We ran TASK on N on O's site near the interface of amorphous Al2O3 on ZnO(11-20) (2.3 Å into the ZnO from interface 1) (remark: one site in one model; a metastable level in HSE06; the same calculation in HSE06 missed its lab check) and found that its Et − Ev (+2/+1), ZnO is 0.89 eV.